Compound & Symmetry & System & Method & Remark & Result \\
\hline
gaseous Ta(NMe2)5 & - & name: pentakis(dimethylamido)tantalum (PDMAT) & G0W0@ωB97X-D3(BJ)//ωB97X-D3(BJ) & not checked against measurements & EB of occupied level 13 (numbered from the HOMO, degenerate levels grouped) 14.6 eV; EB of occupied level 14 (numbered from the HOMO, degenerate levels grouped) 15.1 eV; EB of occupied level 15 (numbered from the HOMO, degenerate levels grouped) 15.5 eV; EB of occupied level 16 (numbered from the HOMO, degenerate levels grouped) 16.0 eV; EB of occupied level 17 (numbered from the HOMO, degenerate levels grouped) 19.5 eV; EB of occupied level 18 (numbered from the HOMO, degenerate levels grouped) 19.9 eV \\
monoclinic HfO2 & P21/c & Ca on Hf's site next to Zr on Hf's site, charge -1, spin 1/2, about C1 symmetry, nucleus: Hf with 7 O at 2.04 to 2.24 Å, 3.2 Å from the atom with the most spin & PBEsol on HSE06 geometries & this charge is never the stable one & site spin magnetisation (Voronoi-cell integration) -0.002 electrons \\
gold dialuminide & Fm-3m & freestanding 1.06-nm-thick (110)-oriented thin film, number of atomic layers N = 5 & r2SCAN & not checked against measurements & formation energy per atom relative to the parent bulk crystal at 0 K 0.285 eV/atom; excess energy normalized by the nominal surface area at 0 K 1.35 J/m^2 \\
Ti at the Σ5 (210)[001] symmetric tilt grain boundary in bcc W & - & one solute atom per 0.90 nm² & r2SCAN & only its sign was checked against measurements & change in ideal work of separation per segregant atom, Rice-Wang thermodynamic model, segregant at its most favourable site on either fracture surface (negative if embrittling) -0.69 eV; change in work of separation per unit area (solute at its most stable site on either fracture surface) -0.12 J/m^2 \\
B2H6 adsorbed on hydroxylated bixbyite In2O3(111), with 3.4 bridging OH per nm² & - & coverage 0.56 per nm², intact & r2SCAN+rVV10 & not checked against measurements; at best metastable, as a reacted form is lower in r2SCAN+rVV10 & ΔE_ads (negative means binding) -0.49 eV \\
reactant complex of the gas-phase protolysis NiCl2 + HN(CH3)2 → Ni(N(CH3)2)Cl + HCl & - & triplet state & PBE0-D3(BJ)//ωB97X-D3(BJ) & not checked against measurements & ΔH(298 K) relative to separated reactants -143.4 kJ/mol \\
an antiparallel bilayer of boron phosphide in Ab Ac stacking & - & sites lettered from the bottom, anions in capitals & HSE06-D3(BJ) on r2SCAN+rVV10 geometries & not checked against measurements; sensitive to the layer spacing, which this method didn't relax & energy relative to Ab Ba stacking -6.18 meV per unit cell \\
copper & Fm-3m & solute element Ge at the (100)-oriented free surface, surface: vicinal (9 -1 1) (no reconstruction), step-edge direction: [011], terrace width: 11.4 Å, coverage: 1 Ge per 7.6 Å of step, reference: Ge substituted for top-layer Cu at mid-terrace & PBEsol & not checked against measurements & site energy of the solute embedded in the step edge in place of one copper atom -0.17 eV; site energy for substitution of a top-layer Cu atom at the foot of the step 0.18 eV; energy of the adatom site at the step, with the extra Cu atom at its bulk chemical potential 0.10 eV; site energy as a terrace adatom (extra Cu atom referenced to the bulk) 0.42 eV \\
α-gallium mononitride & - & K_Ga, charge +1, spin 3/2, about Cs symmetry, nucleus: N with 4 Ga at 1.94 to 1.95 Å, 2.87 Å from the atom with the most spin, mean of 3 alike & HSE06 & a state with opposed spins is lower; the ground state is unsure & smallest-magnitude principal value of the ¹⁴N hyperfine tensor 0.78 MHz; intermediate-magnitude principal value of the ¹⁴N hyperfine tensor 0.80 MHz; A(¹⁴N) principal value (largest in magnitude) 3.52 MHz; core-polarization contribution to the ¹⁴N isotropic hyperfine coupling constant -0.86 MHz \\
TiSi2 & Fddd & C54 structure, axes b < a < c, in uniaxial strain normal to (010), lateral lattice held & r2SCAN & - & minimum phonon frequency over q-points commensurate with a small supercell at a tensile strain of 12% (excluding acoustic modes at Γ, imaginary given as negative) 2.57 THz; minimum phonon frequency over q-points commensurate with a small supercell at a tensile strain of 15% (excluding acoustic modes at Γ, imaginary given as negative) 1.03 THz \\
polar orthorhombic (Pca21) Hf0.5Zr0.5O2 with Al on 6.25% of the cation sites and H on 3.12% of the anion sites & - & stress-free, one quasi-random Hf15Zr15Al2O62H2 cell, uniform polarization reversal through the tetragonal structure & r2SCAN+rVV10 & - & V/N_cation at the transition state 33.40 Å³; theoretical band-gap energy (at the transition state) 4.55 eV \\
decomposition of surface-bound Co(CO)3 to surface-bound Co(CO)2 and CO on silicon-terminated CoSi2(111) & - & - & harmonic transition-state theory on optB88-vdW//rev-vdW-DF2 & the same calculation in rev-vdW-DF2 missed its lab check on barriers; the barrier may be far too high, as the top wasn't joined to the reactant; no saddle, as the path falls straight to the products & log10 of the rate constant of the forward reaction in s⁻¹ at 200 °C 6.1; log10 of the rate constant of the forward reaction in s⁻¹ at 300 °C 7.2; log10 of the rate constant of the forward reaction in s⁻¹ at 400 °C 8.0; log10 of the site-normalized backward rate constant in s⁻¹ at unit coverages, 300 °C 0.4 \\
reaction Ru(C6H6)(tmm)* + O* → Ru(CH2C(CH)CH2)(C6H6)* + OH* on Ru(0001) precovered with 10.1 O per nm² & - & 1.59 nm² cell, tmm: trimethylenemethane & harmonic transition-state theory on optB88-vdW//rev-vdW-DF2 & the same calculation in rev-vdW-DF2 missed its lab check on clean surfaces' barriers; may be too fast, as any rise to the separated fragments isn't counted & base-10 logarithm of the per-site forward rate constant in s⁻¹ at 200 °C and unit coverages 3.0; base-10 logarithm of the per-site forward rate constant in s⁻¹ at 300 °C and unit coverages 4.7; base-10 logarithm of the per-site forward rate constant in s⁻¹ at 400 °C and unit coverages 6.0 \\
CH3C(O)CHC(CH2)O* dissociation to CH2C(O)CHC(CH2)O* + H* at the (100) surface of rhodium & - & - & optB88-vdW//rev-vdW-DF2 & not checked against measurements & ΔE_rxn (species adsorbed separately) -0.39 eV \\
ligand-exchange pathway from ZrH2Cl2 + SiH4 to ZrH3Cl + SiH3Cl in the gas phase & - & - & ωB97X-D3(BJ) & - & entropy of reaction at 298 K and 1 bar 8.8 J/(mol K); ZPE correction to ΔH_rxn -2.3 kJ/mol \\
free-standing (100) slab of polar orthorhombic (Pca21) Hf0.5Zr0.5O2 with 6 cation layers & - & polarization along c, alternating Hf and Zr planes, 1 O replaced by NH per 26 Å² cell on each surface & PBEsol on r2SCAN+rVV10 geometries & not checked against measurements; the bare film is only metastable & ΔE_rxn of the bare slab with NH3, evolving H2O, per O exchanged for NH (negative if exothermic) 1.004 eV \\